{"formula": "wurtzite InN", "sg": "P63mc", "case": "O substituting for N, 1 in 18", "xc": "r²SCAN", "ΔE_sub [eV]": -2.47}
{"formula": "hexagonal AgLi3", "sg": "P6_3/mmc", "case": "Li-site Mg, substituted fraction x = 1/18", "xc": "optB88-vdW", "remark": "doubtful: it includes the strain energy of another functional's geometry", "ΔE_sub [eV]": -0.16}
{"formula": "hexagonal GST-147", "sg": "P-3m1", "case": "Te-site Bi (site 3 of 4), substituted fraction x = 1/21", "xc": "rev-vdW-DF2", "ΔE_sub [eV]": 0.95}
{"formula": "orthorhombic ZrHfN2", "sg": "Pmma", "case": "N-site O (next to 4 Hf and 2 Zr), substituted fraction x = 1/16", "xc": "MACE-MPA-0 (machine-learned potential)", "ΔE_sub [eV]": -1.52}
{"formula": "tetragonal ZnMgO2", "sg": "P-4m2", "case": "Mg-site Al, substituted fraction x = 1/8", "xc": "PET-OMat-S (machine-learned potential)", "ΔE_sub [eV]": -0.21}
{"formula": "trigonal Nb2ZrHf3N6", "sg": "P3m1", "case": "N-site P (site 2 of 6), substituted fraction x = 1/18", "xc": "MACE-MPA-0 (machine-learned potential)", "ΔE_sub [eV]": 1.89}
{"formula": "trigonal HgCd5S6", "sg": "P3m1", "case": "S-site As (site 1 of 6), substituted fraction x = 1/18", "xc": "PBEsol", "ΔE_sub [eV]": 2.38}
{"formula": "orthorhombic SnTiZr2N4Cl4", "sg": "Fmm2", "case": "Zr-site Hf, substituted fraction x = 1/6", "xc": "PBE+D3(BJ)", "remark": "doubtful", "ΔE_sub [eV]": -0.11}
{"formula": "rhombohedral AlScN2", "sg": "R-3m", "case": "Al-site Ge, substituted fraction x = 1/7", "xc": "PET-MAD-S 1.6+D3(BJ) (machine-learned potential)", "ΔE_sub [eV]": 3.51}
{"formula": "Mo2S3Se", "sg": "P3m1", "case": "Cl substituting for S (site 3 of 3), 1 in 12", "xc": "LDA", "remark": "doubtful: it includes the strain energy of another functional's geometry", "ΔE_sub [eV]": 1.13}
{"formula": "rhombohedral Zn3MgS3Se", "sg": "R3m", "case": "Zn-site In (next to 4 S), substituted fraction x = 1/12", "xc": "PET-OMat-S+D3(BJ) (machine-learned potential)", "ΔE_sub [eV]": 1.11}
{"formula": "trigonal TaMoS2Se2", "sg": "P3m1", "case": "S-site Sb (next to 3 Ta), substituted fraction x = 1/8", "xc": "PBE+D3(BJ)", "ΔE_sub [eV]": 2.52}
{"formula": "RuNi2AgAl4", "sg": "P4/mmm", "case": "Li substituting for Ag, 1 in 4", "xc": "PET-OMAD-S (machine-learned potential)", "ΔE_sub [eV]": -0.37}
{"formula": "trigonal Sc2Ge2Te5", "sg": "P-3m1", "case": "Te-site I (next to 6 Ge), substituted fraction x = 1/20", "xc": "TPSS", "remark": "doubtful: it includes the strain energy of another functional's geometry", "ΔE_sub [eV]": 1.03}
{"formula": "trigonal platinum(IV) sulfide", "sg": "P-3m1", "case": "S-site Cl, -0.8% (0001) epitaxial strain, dopant fraction 1/18", "xc": "PBE+D3(BJ)", "remark": "doubtful", "ΔE_sub [eV]": 0.72}
{"formula": "monoclinic AlIn4Sb5", "sg": "Cm", "case": "In-site Pb (site 1 of 4), substituted fraction x = 1/12", "xc": "r2SCAN+rVV10", "remark": "doubtful: it includes the strain energy of another functional's geometry", "ΔE_sub [eV]": 1.01}
{"formula": "rock salt silver(I) chloride", "sg": "Fm-3m", "case": "Ag-site Cd, substituted fraction x = 1/16", "xc": "revTPSS", "remark": "doubtful: it includes the strain energy of another functional's geometry", "ΔE_sub [eV]": -0.15}
{"formula": "thortveitite-type indium germanate", "case": "Ge-site Sb, substituted fraction x = 1/6", "xc": "PET-OMat-S (machine-learned potential)", "ΔE_sub [eV]": 1.83}
{"formula": "cubic iridium monosilicide", "sg": "P2_13", "case": "Ir-site Ni, substituted fraction x = 1/16", "xc": "MACE-MPA-0+D3(BJ) (machine-learned potential)", "ΔE_sub [eV]": 0.41}
{"formula": "tungsten disulphide", "case": "S-site As in a sheet, substituted fraction x = 1/24", "xc": "PET-OMAD-S (machine-learned potential)", "ΔE_sub [eV]": 1.48}
{"formula": "monoclinic TaHfSe2Te2", "sg": "Pm", "case": "Se-site S (next to 2 Hf and 1 Ta), substituted fraction x = 1/8", "xc": "LDA", "remark": "doubtful: it includes the strain energy of another functional's geometry", "ΔE_sub [eV]": -0.67}
{"formula": "trigonal Cd2SSe", "sg": "P3m1", "case": "Cd-site Al (site 3 of 6), substituted fraction x = 1/18", "xc": "PBEsol", "ΔE_sub [eV]": -0.02}
{"formula": "rhombohedral AlBiIn3Sb3", "sg": "R3m", "case": "Al-site Zn, substituted fraction x = 1/4", "xc": "MACE-MPA-0 (machine-learned potential)", "ΔE_sub [eV]": 0.04}
{"formula": "tetragonal CdMgSi2As4", "sg": "I-4", "case": "As-site Sn, substituted fraction x = 1/20", "xc": "PET-MAD-S 1.6 (machine-learned potential)", "ΔE_sub [eV]": 1.72}
{"formula": "aluminum antimonide", "case": "Al-site Ga, substituted fraction x = 1/16", "xc": "PET-OMat-S (machine-learned potential)", "ΔE_sub [eV]": 0.03}
{"formula": "SrSi2", "sg": "P4332", "case": "Sb substituting for Si, 1 in 16", "xc": "PBE+D3(BJ)", "remark": "doubtful: it includes the strain energy of another functional's geometry", "ΔE_sub [eV]": 0.51}
{"formula": "monoclinic Ti3HfSi3Ge", "sg": "Pm", "case": "Ti-site Zr (site 3 of 3), substituted fraction x = 1/12", "xc": "MACE-MPA-0 (machine-learned potential)", "ΔE_sub [eV]": -0.38}
{"formula": "rhombohedral Al4PAs3", "sg": "R3m", "case": "Al-site Ga (site 1 of 4), in-plane biaxial strain of +3%, (0001) orientation (pseudocubic {111}), 1-in-16 substitution", "xc": "LDA", "remark": "doubtful: it includes the strain energy of another functional's geometry", "ΔE_sub [eV]": 0.43}
{"formula": "orthorhombic NiFeB", "sg": "Amm2", "case": "Ni-site Cu (site 2 of 3), substituted fraction x = 1/8", "xc": "r²SCAN", "remark": "doubtful: it includes the strain energy of another functional's geometry", "ΔE_sub [eV]": 0.79}
{"formula": "MgIn2Se4", "sg": "R-3m", "case": "Ag substituting for Mg, 1 in 4", "xc": "rev-vdW-DF2", "ΔE_sub [eV]": 2.99}
{"formula": "monoclinic GeSi2N4", "sg": "Pm", "case": "Ge-site In (site 1 of 2), substituted fraction x = 1/4", "xc": "PET-OMat-S (machine-learned potential)", "ΔE_sub [eV]": 2.91}
{"formula": "tetragonal indium monotelluride", "sg": "I4/mcm", "case": "In-site Cd (10-fold site), substituted fraction x = 1/16", "xc": "PET-OMat-S (machine-learned potential)", "ΔE_sub [eV]": 0.72}